Calculated properties

Task: estimate the DFT (r2SCAN) result for AlN (P63mc) with O on 2.78% of the N sites (1.3×10²¹ cm⁻³) (periodic array of neutral dopants, at the undoped r2SCAN lattice) (remark: not checked against measurements; rough, as the carriers share unlike valleys).
Answer: direction-averaged linear strain of the lattice at zero stress 0.184 %, Δc/c upon cell relaxation 0.286 %, basal-plane strain upon cell relaxation 0.132 %, doping-induced linear strain coefficient β (ε = βN) 1.38 Å^3 and calculated energy gap change attributable purely to doping-induced lattice strain -0.042 eV

Task: estimate the HSE06 ΔSCF on r2SCAN+rVV10 geometries result for a C atom (in C2H6Al; bonded to 3 H and Al; one of 2 alike) of the adsorbed product of the step O-H* + AlMe3 → O-AlMe2* + CH4 on GaN(0001) surface with 3/4 of the topmost Ga atoms terminated by OH and the remaining 1/4 by H2O (adsorbate coverage of 0.95 per nm²) (remark: its lab check passed, but had no case like this; the slab has an unscreened polarization field; the surface is metastable, as it has a lower form; the slab's own field lowers the top's lines by roughly 0.2 eV against the substrate's; the product may have lower forms).
Answer: binding energy Eb of the carbon 1s level with respect to the vacuum level of the surface without adsorbates (calibrated to one measured line) 287.95 eV

Q: What does r2SCAN+rVV10//rev-vdW-DF2 give for the decomposition of surface-bound RuCl2(CO)3 to surface-bound RuCl(CO)3 and Cl on Ru(0001) with 7.9 coadsorbed CO per nm² (in-plane cell area 1.02 nm²) (remark: the same calculation in rev-vdW-DF2 missed its lab check on clean surfaces' barriers)?
A: The energy barrier for the surface reaction from the adsorbed initial state is 0.31 eV, the energy of the activated complex relative to the reactant in the gas phase is -2.90 eV and the transition-state energy relative to that on the clean surface, both referenced to the gas phase is 2.45 eV.

Task: estimate the DFT (r2SCAN) result for an unsupported Ø 1.03 nm nanowire with [10-10] axial orientation, made of Al3Pd2 [P-3m1, #164] (38 atoms per unit cell, composition Al22Pd16) (remark: not checked against measurements).
Answer: energy per atom relative to the bulk crystal at 0 K (excess atoms referenced to Pd metal) 0.636 eV per atom and 0 K surface excess energy per nominal area with a metallic Pd reservoir for off-stoichiometric atoms 1.64 J/m2

Task: estimate the r2SCAN+rVV10 result for an O atom (in C6H15O6Si; bonded to H and O; accepting an H bond from O, donating an H bond to O) of the adsorbed product of the step O-Si(OEt)3* + O3 → O-Si(OEt)2(OCHMe-OOOH)* (earlier: Si(OEt)4 binds at O-H and loses OEt as EtOH) on SiO2(101) (α-cristobalite, single SiOH: 4.9 nm⁻²) (adsorbate coverage of 0.61 per nm²) (remark: the product may have lower forms).
Answer: O-H bond distance 0.98 angstrom, O–O bond length 1.41 angstrom, H-bond distance as acceptor, measured to the H on the donor O 1.80 angstrom, H···O hydrogen-bond length (as donor) 2.10 angstrom and vertical distance above the highest heavy atom of the adsorbate-free surface 1.8 angstrom

Q: What does DFT (PBEsol) give for the substitutionally Ag-doped Σ5 (210)[001] symmetric tilt GB in fcc Cu (0 K tensile test normal to the grain boundary with no lateral cell relaxation, one Ag atom for every 0.14 nm² of boundary, 30-site bicrystal model measuring 3.6 Å in its narrowest direction with a boundary every 12 Å) (remark: not checked against measurements)?
A: The change in peak tensile stress relative to the pristine grain boundary is -17.7 %.

Task: estimate the r2SCAN+rVV10 result for the reaction Al-O + CH3OH → Al-OCH3 + H-O of one molecule with one Al-O bond in LaAlO3 in non-crystalline form (at one 1.78 Å bond picked for a low transition state and for a low product, with the attacked Al bonded to 4 O, and the leaving O to 3 Al and 1 La at angles of 91°, 92° and 175° to the bond) (remark: a learned potential made the glass; the attacked bond doesn't fully break).
Answer: calculated Γ-point band gap of the cell at the transition state 4.22 eV and calculated Γ–Γ gap of the periodic cell in the product configuration 4.28 eV

Q: What does DFT (r2SCAN) give for interstitial S (S_i) diffusion in gallium monoarsenide (GaAs) (path: the lowest for long-range travel, charge 0)?
A: The activation barrier for hopping is 0.77 eV.

Q: What does optB88-vdW//rev-vdW-DF2 give for dissociation of adsorbed CH4 into CH3* and H* on Al-terminated NiAl(100) (remark: the same calculation in rev-vdW-DF2 missed its lab check)?
A: The energy barrier for the surface reaction from the adsorbed initial state is 0.96 eV and the energy of the activated complex relative to the reactant in the gas phase is 0.82 eV.

Q: What does B2GP-PLYP-D3(BJ)//ωB97X-D3(BJ) give for gaseous CrO2(NMe2)2 (name: bis(dimethylamido)dioxochromium) (remark: not checked against measurements; the double hybrid and the other functionals disagree)?
A: The vertical ionization energy is 10.46 eV, the adiabatic ionisation energy is 9.77 eV, the VEA is -0.38 eV, the electron affinity (adiabatic) is 0.64 eV and the anion vertical electron detachment energy (VEDE) is 0.86 eV.

Task: estimate the PBEsol with a finer k-mesh on r2SCAN+rVV10 geometries result for a shorted capacitor of tetragonal (P4mm) PbZr0.5Ti0.5O3 (001) between Pt(001) electrodes (16 cation planes thick, ending in (Zr,Ti)O2 below and PbO above, ordered alloy, fcc Pt strained to fit the film, abrupt single-domain model, at the bottom electrode) (remark: the same calculation in r2SCAN+rVV10 missed its lab check; includes any change in the interface's bonding).
Answer: change in electron barrier height on polarisation reversal (pointing away from the electrode minus towards it) 0.56 eV

Task: estimate the DFT (r2SCAN) result for an In atom (bonded to 5 O; 3.86 Å from the defect) at an O vacancy holding two H (charge +2; as one H on metal and a hydroxyl; the missing O was bonded to 2 In and 1 Zn; nearest metals Zn at 1.8 Å, In at 2.2 Å, In at 2.5 Å, In at 3.4 Å and In at 3.4 Å) in amorphous ternary oxide containing indium and zinc in a mole ratio of 5 to 1 (remark: not checked against measurements; a learned potential made the glass; without the cell's charged background, about 0.2 eV higher per unit of positive charge; with the core hole its sign may differ).
Answer: In 1s BE shift (initial state only) vs. mean In BE of the defect-free film 0.41 eV and initial-state In 1s core-level shift (CLS) from the same atom's binding energy in the pristine structure 0.10 eV

Task: estimate the G0W0@ωB97X-D3(BJ)//ωB97X-D3(BJ) result for gaseous SnH2Ph (name: dihydrido(phenyl)tin) (remark: not checked against measurements).
Answer: IE of occupied level 7, numbered from the top with degenerate levels merged 11.7 eV, IE of occupied level 8, numbered from the top with degenerate levels merged 12.3 eV, IE of occupied level 9, numbered from the top with degenerate levels merged 12.7 eV, IE of occupied level 10, numbered from the top with degenerate levels merged 13.4 eV, IE of occupied level 11, numbered from the top with degenerate levels merged 14.6 eV and IE of occupied level 12, numbered from the top with degenerate levels merged 15.0 eV

Q: What does PBE0-D3(BJ)//ωB97X-D3(BJ) give for the gas-phase dissociation RuH(iPr-amd)(CO)2 → RuH(iPr-amd)(CO) + CO (iPr-amd: N,N'-diisopropylacetamidinato) (remark: not checked against measurements)?
A: The dissociation energy at 0 K is 2.41 eV.

Task: estimate the PBEsol on r2SCAN geometries result for Sb migration by the vacancy mechanism in MoSi2 [I4/mmm] (on Si's site, paired with a vacancy of Si, rich limits set by the pure elements or spontaneous vacancies, ignoring other compounds) (remark: the same calculation in r2SCAN missed its lab check; may not be converged with the cell's size; diffusion in real samples may be far faster).
Answer: activation energy of diffusion with equilibrium vacancies, Mo-rich 1.77 eV and activation energy of diffusion with equilibrium vacancies, Si-rich 2.67 eV

Q: What does PBEsol on r2SCAN geometries give for Sc diffusing by the vacancy mechanism in hafnium(IV) carbide (HfC) [Fm-3m, #225] (substitutional on the Hf site, paired with V_Hf) (remark: not checked against measurements; a lower path may be missing; activation energies built on it missed their lab check)?
A: The activation energy for migration in three dimensions is 5.61 eV and the E_saddle,max (solute hops) − E_min (solute–vacancy pair) is 5.61 eV.